Simulation summary

zincite (ZnO) | rev-vdW-DF2 (remark: has imaginary modes) | energy of a F-43m polymorph relative to this structure: 0.006 eV/atom